tungsten molybdenum nitride W₄MoN₅ [P-6m2], +2% equibiaxial strain in (0001)
functional: SevenNet-0 (machine-learned potential)
strain energy: 17.20 meV atom⁻¹
mean biaxial stress (tension positive): 12.53 GPa

Ge₃Si₃N₈ [Pm], +1.6% (001) biaxial strain, out-of-plane dimension fixed
functional: GGA-PBE
strain energy: 8.426 meV atom⁻¹
mean biaxial stress (tension positive): 7.261 GPa

Cd₂SeTe [P3m1], -1.5% equibiaxial strain in (0001)
functional: GGA-PBEsol
strain energy: 3.649 meV atom⁻¹
mean biaxial stress (tension positive): -1.201 GPa

rock-salt InN [Fm-3m], -2.25% biaxial strain in the (001) plane
functional: GFN1-xTB (tight binding)
strain energy: 14.58 meV atom⁻¹
mean biaxial stress (tension positive): -7.974 GPa

europium titanate [I4/mcm], +2.4% (001) biaxial strain, out-of-plane dimension fixed
functional: MACE-MPA-0 (machine-learned potential)
strain energy: 15.68 meV atom⁻¹
mean biaxial stress (tension positive): 8.120 GPa

molybdenum tungsten sulfide MoWS₄ [P-6m2], +1% (0001) biaxial strain, out-of-plane dimension fixed
functional: PET-OMat-S+D3(BJ) (machine-learned potential)
strain energy: 2.822 meV atom⁻¹
mean biaxial stress (tension positive): 2.587 GPa

silver arsenide [P6₃cm], +3% equibiaxial strain in (0001)
functional: PET-OMAD-S (machine-learned potential)
strain energy: 12.15 meV atom⁻¹
mean biaxial stress (tension positive): 3.560 GPa

magnesium zinc oxide MgZnO₂ [P-4m2], +0.75% equibiaxial strain in (001)
functional: PET-OMat-S (machine-learned potential)
strain energy: 0.485 meV atom⁻¹
mean biaxial stress (tension positive): 0.839 GPa

Al₂Ga₂PAs₃ [P-4m2], -1% equibiaxial strain in (001)
functional: PET-OMAD-S (machine-learned potential)
strain energy: 1.457 meV atom⁻¹
mean biaxial stress (tension positive): -1.065 GPa

Sc₄Ir₇Co intermetallic [C2/m], uniaxially strained by +1.6% along [001]
functional: r²SCAN
remark: doubtful: it includes the strain energy of another functional's geometry
strain energy: 1.119 meV atom⁻¹

Zn₃Cd₃S₅Se [P3m1], uniaxially strained by +2% along [11-20]
functional: Stillinger-Weber (force field)
strain energy: 2.956 meV atom⁻¹
uniaxial tensile stress (negative in compression): 2.100 GPa

gallium aluminum arsenide Ga₄AlAs₅ [Imm2], uniaxially strained by -1.5% along [100]
functional: GFN1-xTB (tight binding)
strain energy: 1.298 meV atom⁻¹
uniaxial tensile stress (negative in compression): -1.217 GPa

cobalt nickel silicide CoNi₃Si₈ [Pm-3m], +2.25% shear deformation between [001] and [110]
functional: GGA-PBE
strain energy: 2.064 meV atom⁻¹
shear stress: 2.205 GPa

zirconium titanium nitride Zr₄TiN₅ [C2/m], +3% equibiaxial strain in (001)
functional: PET-OMat-S (machine-learned potential)
strain energy: 28.48 meV atom⁻¹
mean biaxial stress (tension positive): 12.46 GPa

GaInSTe [Pm], +0.8% equibiaxial strain in (001)
functional: GGA-PBE
strain energy: 0.313 meV atom⁻¹
mean biaxial stress (tension positive): 0.296 GPa

SnGeSiN₄ [Pm], uniaxially strained by +0.5% along [100]
functional: PET-OMat-S+D3(BJ) (machine-learned potential)
strain energy: 0.313 meV atom⁻¹
uniaxial tensile stress (negative in compression): 0.141 GPa

Ti2N2O [Cmc21], +1% uniaxial strain along [100]
functional: GGA-PBE
strain energy: 0.549 meV atom⁻¹
uniaxial tensile stress (negative in compression): 1.066 GPa

Al₃Ga₃N₅P [Cm], +3% equibiaxial strain in (001)
functional: MACE-MPA-0 (machine-learned potential)
strain energy: 17.22 meV atom⁻¹
mean biaxial stress (tension positive): 7.022 GPa

titanium molybdenum nitride TiMoN₂ [P6₃/mmc], -1% equibiaxial strain in (0001)
functional: PET-OMAD-S (machine-learned potential)
strain energy: 3.922 meV atom⁻¹
mean biaxial stress (tension positive): -6.705 GPa

Mo₂CuNiAl₈ intermetallic [P4/mmm], -2.4% equibiaxial strain in (100)
functional: EAM (force field)
strain energy: 1.131 meV atom⁻¹
mean biaxial stress (tension positive): -0.484 GPa

BiHfBaNaO₆ [F-43m], -2.25% strain along [110], no Poisson relaxation
functional: r²SCAN
strain energy: 6.521 meV atom⁻¹
uniaxial tensile stress (negative in compression): -6.547 GPa

Sn₃C₂Ge [I-4m2], uniaxially strained by -2% along [110]
functional: PET-OMAD-S (machine-learned potential)
strain energy: 2.190 meV atom⁻¹
uniaxial tensile stress (negative in compression): -1.747 GPa

scandium indium gallium oxide ScInGa₂O₆ [R3], +1.6% equibiaxial strain in (0001)
functional: GGA-PBE
strain energy: 6.002 meV atom⁻¹
mean biaxial stress (tension positive): 5.460 GPa

tetragonal magnesium fluoride, -1.2% equibiaxial strain in (001)
functional: PET-OMAD-S (machine-learned potential)
strain energy: 1.862 meV atom⁻¹
mean biaxial stress (tension positive): -2.294 GPa

GaInPAs [P3m1], -2.4% equibiaxial strain in (0001)
functional: PBEsol+D3
strain energy: 13.18 meV atom⁻¹
mean biaxial stress (tension positive): -3.792 GPa

YBCO (YBa2Cu3O7), -1% biaxial strain in the (001) plane
functional: PET-MAD-S 1.6 (machine-learned potential)
strain energy: 2.703 meV atom⁻¹
mean biaxial stress (tension positive): -3.315 GPa

gallium aluminum nitride GaAl₂N₃ [Cmc2₁], -0.8% equibiaxial strain in (001)
functional: MACE-MPA-0 (machine-learned potential)
strain energy: 1.903 meV atom⁻¹
mean biaxial stress (tension positive): -3.513 GPa

SiGe [R-3m], +1.5% biaxial strain in the (0001) plane
functional: Tersoff (force field)
strain energy: 5.829 meV atom⁻¹
mean biaxial stress (tension positive): 2.865 GPa

W₂S₃Se [P3m1], +2.4% (0001) biaxial strain, out-of-plane dimension fixed
functional: GFN1-xTB (tight binding)
strain energy: 13.97 meV atom⁻¹
mean biaxial stress (tension positive): 5.105 GPa

Ca₃La₃Sn₂ intermetallic [Pmmm], -1.5% equibiaxial strain in (001)
functional: PET-MAD-S 1.6 (machine-learned potential)
strain energy: 3.193 meV atom⁻¹
mean biaxial stress (tension positive): -1.103 GPa

Ge₃Si₅ [Pm], uniaxially strained by -0.8% along [100]
functional: Tersoff (force field)
strain energy: 0.636 meV atom⁻¹
uniaxial tensile stress (negative in compression): -1.173 GPa

RuNiAl₂ intermetallic [P4/mmm], +4.5% shear deformation between [100] and [001]
functional: MACE-MPA-0 (machine-learned potential)
strain energy: 8.219 meV atom⁻¹
shear stress: 4.531 GPa